Computed values

## LiZnPO4 (lithium zinc phosphate) (I-4), -1% uniaxial strain along [100]
r²SCAN results
remark: without LO-TO splitting
highest optical phonon frequency at Γ: 1027 1/cm